DFT results

Crystal	Space group	Case	Functional	Remark	Result
AlGaMn4P4	C2/m	-	SevenNet-0 (machine-learned potential)	doubtful: it relaxed to a cell whose proportions differ from the given one's by over 8%	formation energy per atom -0.55 eV atom⁻¹
Al2GaInSe6	Cm	-1.2% equibiaxial strain in (001)	GLLB-SC	-	electron band mass 0.31 m₀